1. a-SiO2 with an OH site density of 4.1 sites/nm², reaction O-H* + Ru(EtCp)2 → O-Ru(EtCp)* + EtCpH (Ru(EtCp)2 = bis(ethylcyclopentadienyl)ruthenium) at a full inhibitor layer of dichlorodimethylsilane (bound by SiMe2Cl2 + H* → SiC2H6Cl* + HCl; 2.8 per nm²), 1.45 nm² supercell, gas pressure 10 Pa: transition-state theory on r2SCAN+rVV10 (remark: not checked against measurements; one patch of a glass that a learned potential made; the slab has a lower form; with estimated vibrations) log10 of the rate constant of desorption of the gaseous product in s⁻¹ (250 °C) 10.6, log10 of the reaction probability per collision (250 °C) -24.5